With LAK on r²SCAN geometries, we obtain for an O atom (bonded to 1 In and 2 Ga; 2.57 Å from the defect) at interstitial H (charge -1; as a hydroxyl; nearest metals Ga at 2.4 Å, In at 2.6 Å, In at 2.7 Å, Ga at 2.7 Å and Ga at 2.9 Å) in low-density a-InGaZnO₄ (ρ = 5.53 g/cm³) (remark: such values missed their lab check; a learned potential made the glass; metals trap two of the electrons, and in HSE06 such forms are almost never as stable as charge +1) a ¹⁷O NMR quadrupolar coupling parameter C_Q of 4.63 MHz.